Calculated properties

Compound; Symmetry; System; Functional; Solution energy of Zn on the Si site [eV]; E_sol(Zn_Si) at the solubility limit [eV]; ΔV per Zn-for-Si substitution [Å3]; Binding energy E_bind of the Zn–vacancy pair (Zn on the Si sublattice) [eV]
C54 TiSi2; #70; Zn at infinite dilution; DFT (r2SCAN); 1.10; 1.10; 3.7; 0.46